{"formula": "HfF adsorbed on Si-terminated HfSi(210) (axes b < c < a)", "xc": "optB88-vdW//rev-vdW-DF2", "remark": "the same calculation in rev-vdW-DF2 missed its lab check", "formation energy (reference species: Hf(s), HF(g), H₂(g)) [eV]": -1.32}
{"formula": "peroxide state of self-trapped holes (charge +2) in amorphous In-Zn oxide with cation ratio In:Zn = 1:2", "case": "average over VBM sites, E_F at the CBM, referenced to the pristine film", "xc": "HISS", "remark": "a learned potential made the glass; not checked against measurements, and a related check on crystals missed", "defect formation energy E^f[X^q] for q = +2 [eV]": 3.73}
{"formula": "atomic Sc adsorbed on Al/Sc-terminated Al3Sc(111) precovered with 13.8 Al per nm²", "case": "supercell area of 1.16 nm²", "xc": "rev-vdW-DF2", "remark": "this method missed its lab check on clean surfaces", "ΔE_form vs. Sc(s) [eV]": 0.71, "coverage-induced change in adsorption energy from the clean surface (positive if weaker) [eV]": 0.28}
{"formula": "interstitial Cl in amorphous In-Ga-Zn oxide (In:Ga:Zn = 1:1:4)", "case": "at a site where it rests at charge -1 as a chloride ion, with Cl bonded to Zn at 2.38 Å, Zn at 2.83 Å, Fermi level at the conduction band minimum, against ½Cl2", "xc": "HSE06", "remark": "a learned potential made the glass; not checked against measurements; one site in one model", "defect formation energy E^f[X^q] for q = -1 [eV]": -1.48}
{"formula": "N_O in amorphous In-Ga-Zn-O (In:Ga:Zn = 4:1:1)", "case": "O site, original bond lengths Ga–O 1.98 Å, Zn–O 2.05 Å, In–O 2.11 and 2.21 Å, E_F at the CBM, referenced to ½N₂ and ½O₂", "xc": "r2SCAN", "remark": "a learned potential made the glass; not checked against measurements, and a related check on crystals missed; one site in one model; may include the glass's own relaxation; includes a lasting rearrangement of the glass", "defect formation energy E^f[X^q] for q = +1 [eV]": 5.08}
{"formula": "NHN adsorbate on Ru(101̄5)", "xc": "RPBE//rev-vdW-DF2", "remark": "the same calculation in rev-vdW-DF2 missed its lab check", "E_form using NH₃ gas and H₂ gas as references [eV]": 1.22}
{"formula": "N_O in amorphous In-Ga-Zn-O (In:Ga:Zn = 1:3:2)", "case": "mean across sites, E_F at CBM, reservoirs ½N₂ and ½O₂", "xc": "DD-PBE0", "remark": "a learned potential made the glass; not checked against measurements, and a related check on crystals missed; a single hole may be bound too weakly", "defect formation energy E^f[X^q] for q = 0 [eV]": 4.75}
{"formula": "O vacancy holding two H in amorphous InGaZnO₄", "case": "mean across sites, E_F at CBM, reservoirs ½O₂ and ½H₂", "xc": "r2SCAN", "remark": "a learned potential made the glass; not checked against measurements; some of its traps are shallow in r2SCAN, and may ionise in a larger cell", "defect formation energy E^f[X^q] for q = 0 [eV]": 3.93}
{"formula": "V_O in a-Ga-Zn-O (Ga:Zn = 5:1)", "case": "site mean, E_F set to the CBM, μ = ½E(O₂)", "xc": "HSE06 (relaxed in HSE06)", "remark": "a learned potential made the glass; not checked against measurements", "defect formation energy E^f[X^q] for q = +2 [eV]": 4.87, "defect formation energy E^f[X^q] for q = 0 [eV]": 3.80}
{"formula": "SiH₂CH₂CHCH₂ adsorbed on Si-terminated MnP-type RhSi(011) (axes b < a < c)", "xc": "RPBE//rev-vdW-DF2", "remark": "the same calculation in rev-vdW-DF2 missed its lab check", "formation energy w.r.t. CH₄(g) + SiH₄(g) + H₂(g) [eV]": 2.73}
{"formula": "CHCHCHCH on Si-terminated C54-TiSi₂(111)", "xc": "RPBE//rev-vdW-DF2", "remark": "the same calculation in rev-vdW-DF2 missed its lab check", "E_form using CH₄ gas and H₂ gas as references [eV]": 5.66}
{"formula": "SiH₃SiH₂* on Si-precovered Mo(110), 10.7 Si nm⁻²", "case": "supercell area of 1.12 nm²", "xc": "rev-vdW-DF2", "remark": "this method missed its lab check on clean surfaces", "E_form using SiH₄ gas and H₂ gas as references [eV]": -0.93, "coverage-induced change in adsorption energy from the clean surface (positive if weaker) [eV]": 1.31}
{"formula": "interstitial hydrogen close to the interface between pseudomorphic Al₀.₂₅Ga₀.₇₅N and GaN(0001)", "case": "5.0 Å into the Al0.25Ga0.75N from interface 1, the Ga face, (0001), of GaN against Al0.25Ga0.75N, bonded to 1 N at charge +1, bonded to 1 Al + 2 Ga at charge -1, Fermi level at the VBM of GaN, against H2 molecules", "xc": "HSE06", "remark": "one site in one model; not checked against measurements", "E^f (q = +1) [eV]": -0.58, "E^f (q = 0) [eV]": 2.99, "E^f (q = -1) [eV]": 4.97}
{"formula": "self-trapped holes (a peroxide at charge +2) in amorphous Ga-Zn oxide (Ga:Zn = 1:1)", "case": "on atoms within a few Å of an O site at the top of the valence band, originally bonded to Zn at 1.90 Å, Zn at 1.91 Å, Zn at 1.93 Å, Fermi level at the conduction band minimum, against the perfect film", "xc": "DD-PBE0", "remark": "a learned potential made the glass; not checked against measurements, and a related check on crystals missed; one site in one model", "defect formation energy E^f[X^q] for q = +2 [eV]": 5.52}
{"formula": "O-precovered (10.9 nm⁻²), Al-terminated θ-CuAl₂(001) with adsorbed CH₃CCHCCH₃", "case": "supercell area of 1.46 nm²", "xc": "r²SCAN+rVV10//rev-vdW-DF2", "remark": "the same calculation in rev-vdW-DF2 missed its lab check on clean surfaces; the surface itself rearranges; the layer has a lower arrangement that the search missed; may include a further rebuilding of the surface", "E_form using CH₄ gas and H₂ gas as references [eV]": 5.42, "coverage-induced change in adsorption energy from the clean surface (positive if weaker) [eV]": 0.52}
{"formula": "surface-bound SiF₃ on (101̄1)-oriented hexagonal MoSi₂ with silicon termination", "xc": "optB88-vdW//rev-vdW-DF2", "remark": "the same calculation in rev-vdW-DF2 missed its lab check", "formation energy w.r.t. HF(g) + SiH₄(g) + H₂(g) [eV]": -4.57}